| crystal | case | theory | remark | result |
|---|---|---|---|---|
| polar orthorhombic (Pca21) Hf0.5Zr0.5O2 with Sn on 6.25% of the cation sites | stress-free, one quasi-random Hf15Zr15Sn2O64 cell, single domain, axis 1 the long one and 3 along the polarization as counted from fluorite | HSE06 | not checked against measurements | d33 -2.8 pm/V; d31 -8.5 pm/V; d32 -1.6 pm/V; d15 -6.2 pm/V; d24 5.0 pm/V; effective thin-film piezoelectric constant d33,f, clamped in plane, along c -4.75 pm/V |
| polar orthorhombic (Pca21) ZrO2 with S on 6.25% of the anion sites | stress-free, Zr32O60S4 cell, single domain, axis 1 the long one and 3 along the polarization as counted from fluorite | HSE06 | not checked against measurements | d33 -2.6 pm/V; d31 -1.6 pm/V; d32 -5.2 pm/V; d15 -5.0 pm/V; d24 8.3 pm/V; effective thin-film piezoelectric constant d33,f, clamped in plane, along c -4.94 pm/V |
| polar orthorhombic (Pca21) ZrO2 with Sn on 3.12% of the cation sites | stress-free, one quasi-random Zr31SnO64 cell, single domain, axis 1 the long one and 3 along the polarization as counted from fluorite | PBEsol | not checked against measurements | d33 -2.8 pm/V; d31 -3.3 pm/V; d32 -2.9 pm/V; d15 -3.7 pm/V; d24 8.9 pm/V; effective thin-film piezoelectric constant d33,f, clamped in plane, along c -4.73 pm/V |
| (Zn, Ti)-codoped w-AlN with Zn on 16.7% and Ti on 16.7% of cation sites | stress-free, one quasi-random Al32Zn8Ti8N48 cell, single domain | HSE06 | the same calculation in r2SCAN+rVV10 missed its lab check | d33 7.8 pm/V; d31 -3.0 pm/V; d15 -2.2 pm/V; effective thin-film piezoelectric constant d33,f, clamped in plane, along c 5.30 pm/V |
| Mn-doped polar orthorhombic Hf0.5Zr0.5O2 (Pca2₁) with Mn on 3.12% of cation sites and charge-compensating vacancies on 1.56% of O sites | stress-free, one quasi-random Zr16Hf15MnO63 cell, single domain, axis 1 the long one and 3 along the polarization as counted from fluorite | LDA | not checked against measurements | d33 -2.7 pm/V; d31 -0.8 pm/V; d32 -2.6 pm/V; d15 -1.6 pm/V; d24 8.8 pm/V; effective thin-film piezoelectric constant d33,f, clamped in plane, along c -3.88 pm/V |
| wurtzite ZnO with Mg on 50% of the cation sites, with the dopants filling whole columns along c | stress-free, Zn24Mg24O48 cell, single domain | LDA | the same calculation in r2SCAN+rVV10 missed its lab check | d33 16.8 pm/V; d31 -7.6 pm/V; d15 -10.8 pm/V; effective thin-film piezoelectric constant d33,f, clamped in plane, along c 8.00 pm/V |
| Pca2_1 ZrO2:(Al,Ti) with 12.5% Al and 6.25% Ti on the cation sublattice and 3.12% charge-compensating V_O on the O sublattice | stress-free, one quasi-random Zr26Al4Ti2O62 cell, single domain, axis 1 the long one and 3 along the polarization as counted from fluorite | r2SCAN+rVV10 | not checked against measurements; uncertain, as one strain is very soft | d33 -4.6 pm/V; d31 -3.9 pm/V; d32 -1.3 pm/V; d15 -5.9 pm/V; d24 5.1 pm/V |
| (Ca, Ta)-codoped w-GaN with Ca on 25% and Ta on 12.5% of cation sites | stress-free, one quasi-random Ga30Ca12Ta6N48 cell, single domain | PBEsol | the same calculation in r2SCAN+rVV10 missed its lab check; functionals disagree widely | d33 7.4 pm/V; effective thin-film piezoelectric constant d33,f, clamped in plane, along c 2.76 pm/V |
| polar orthorhombic (Pca21) HfO2 with Si on 6.25% of the cation sites and Ce on 6.25% of the cation sites | stress-free, one quasi-random Hf28Si2Ce2O64 cell, single domain, axis 1 the long one and 3 along the polarization as counted from fluorite | LDA | not checked against measurements | d33 -4.0 pm/V; d31 -1.1 pm/V; d32 -3.1 pm/V; d15 -1.1 pm/V; d24 12.2 pm/V; effective thin-film piezoelectric constant d33,f, clamped in plane, along c -5.37 pm/V |
| (Mg, Zr)-codoped w-GaN with Mg on 12.5% and Zr on 12.5% of cation sites | stress-free, one quasi-random Ga36Mg6Zr6N48 cell, single domain | r2SCAN+rVV10 | this method missed its lab check | d33 9.6 pm/V; d31 -3.7 pm/V; d15 -3.5 pm/V; effective thin-film piezoelectric constant d33,f, clamped in plane, along c 6.42 pm/V |
| wurtzite AlN doped with 25% Y on the cation sites | stress-free, one quasi-random Al36Y12N48 cell, single domain | LDA | the same calculation in r2SCAN+rVV10 missed its lab check | d33 14.7 pm/V; d31 -6.3 pm/V; d15 -5.3 pm/V; effective thin-film piezoelectric constant d33,f, clamped in plane, along c 8.47 pm/V |
| wurtzite Al0.67Sc0.33N doped with 4.17% B on the cation sites | stress-free, one quasi-random Al30Sc16B2N48 cell, single domain | HSE06 | the same calculation in r2SCAN+rVV10 missed its lab check | d33 26.0 pm/V; d31 -9.4 pm/V; d15 -2.1 pm/V; effective thin-film piezoelectric constant d33,f, clamped in plane, along c 13.89 pm/V |